DFT results

With HSE06 ΔSCF on r²SCAN+rVV10 geometries, we obtain for a Mo atom (in CHCl3MoO2; bonded to 2 O and 3 Cl, and to O of the surface) of the adsorbed product of the step O-MoCl4* + HCOOH → O-MoCl3(O2CH)* + HCl (earlier: MoCl5 binds at O-H and loses Cl as HCl) on α-cristobalite SiO2(101) with 4.9 single silanols per nm² (coverage 0.61 per nm²) (remark: not checked against measurements; the product may have lower forms; less sure, as electrons probably drifted into a level that the hole pulls down; about the mean of a spin-split line; functionals disagree widely; less sure for a transition metal in a compound) a core-level Mo 3d5/2 binding-energy shift (relative to Mo bonded to 6 C in gaseous hexacarbonylmolybdenum) of 4.67 eV.